{"compound": "hafnium(IV) oxide", "space_group": "Pca2_1", "system": "In-on-Hf substitution, charge -2, spin 1/2, about C1 symmetry, nucleus: Hf with 7 O at 2.03 to 2.29 Å, 3.67 Å from the atom with the most spin", "method": "r²SCAN on HSE06 geometries", "remark": "this charge is never the stable one; the electron may be partly the host's own", "local spin population from Voronoi analysis [electrons]": 0.017}